hydrophilite (CaCl2): calculated and measured properties

Cohesive energy. Calculations give 4.3 eV/atom with DFT-r2SCAN, 4.28 eV/atom with AFQMC on cohesion (with the RPA's size correction), 4.02 eV/atom with the RPA on formation and cohesion (on r2SCAN's orbitals), 4.02 eV/atom with RPA, on the r2SCAN+rVV10 structure, 4.26 eV/atom with diffusion Monte Carlo, on the r2SCAN+rVV10 structure, 4.41 eV/atom with r2SCAN+rVV10, 4.31 eV/atom with diffusion Monte Carlo on cohesion (with LDA's fixed nodes) and 4.28 eV/atom with AFQMC, on the r2SCAN+rVV10 structure. Experiment gives 296 kcal/mol, or 4.28 eV per atom, 1217.4 kJ/mol, or 4.2058 eV per atom (298.15 K, enthalpy of atomisation at 298 K) and 290.7 kcal/mol, or 4.202 eV per atom.